{"formula": "tetragonal Ta-W-Al compound Ta2WAl", "sg": "P4/mmm, #123", "xc": "r2SCAN meta-GGA", "calculated electronic band gap [eV]": 0.00}
{"formula": "orthorhombic CaLaSi2 (calcium lanthanum silicide)", "sg": "Pmc2_1, #26", "xc": "SOGGA", "average volume per atom [Å^3/atom]": 23.7}
{"formula": "MnP-type NiGe", "case": "+1.5% uniaxial deformation along [010]", "xc": "DFT (PBEsol)", "remark": "doubtful", "elastic strain energy [meV atom⁻¹]": 0.628}
{"formula": "orthorhombic SbF3", "sg": "Ama2, #40", "xc": "MACE-MPA-0+D3(BJ) (machine-learned potential)", "minimum optical phonon frequency ω_min at the Γ point (imaginary modes negative) [cm-1]": 63.95}
{"formula": "YAl2", "sg": "P6/mmm", "case": "-1% biaxial strain in the (0001) plane", "xc": "r2SCAN meta-GGA", "average DOS within approximately ±0.2 eV of the Fermi level [states/eV per atom]": 0.383, "mean Fermi velocity ⟨vF⟩ [10⁵ m/s]": 6.455, "average of the two in-plane principal stresses (tension taken as positive) [GPa]": -1.799}
{"formula": "tetragonal FrRbK2OI2", "sg": "I4mm, #107", "xc": "DFT-LDA", "remark": "doubtful: it includes the strain energy of another functional's geometry", "formation energy per atom [eV atom⁻¹]": -1.57}
{"formula": "AuIn3", "sg": "Pmm2", "xc": "HSE12s", "average DOS within approximately ±0.2 eV of the Fermi level [states/eV per atom]": 0.385, "mean Fermi velocity ⟨vF⟩ [10⁵ m/s]": 13.64}
{"formula": "orthorhombic TiMoTe4 (titanium molybdenum telluride)", "sg": "Pmmn, #59", "xc": "DFT-LDA", "average volume per atom [Å^3/atom]": 25.1}
{"formula": "L12 TiNi3", "sg": "Pm-3m, #221", "xc": "DFT (PBEsol)", "average DOS within approximately ±0.4 eV of the Fermi level [states/eV per atom]": 0.793}
{"formula": "rhombohedral SnS2 (tin sulfide)", "sg": "R-3m, #166", "xc": "optB88-vdW", "minimum optical phonon frequency ω_min at the Γ point (imaginary modes negative) [cm-1]": 180.9}
{"formula": "tetragonal ordered YOBr0.5I0.5", "sg": "P4mm, #99", "case": "[110]–[001] shear strain: +2.25%", "xc": "HSE06+D3", "remark": "without LO-TO splitting", "highest Γ-point phonon frequency [cm-1]": 537}
{"formula": "trigonal ordered Mg0.5Zn0.5O", "sg": "P-3m1, #164", "case": "+0.5% uniaxial deformation along [0001]", "xc": "DFT (PBEsol)", "minimum optical phonon frequency ω_min at the Γ point (imaginary modes negative) [cm-1]": 81.58, "isotropic average of the lattice thermal conductivity tensor at 300 K [W m⁻¹ K⁻¹]": 6.115, "phonon thermal conductivity perpendicular to the c-axis at 300 K [W m⁻¹ K⁻¹]": 7.349, "κL,c(300 K) [W m⁻¹ K⁻¹]": 3.648, "κl,avg (300 K, no isotope scattering) [W m⁻¹ K⁻¹]": 6.234}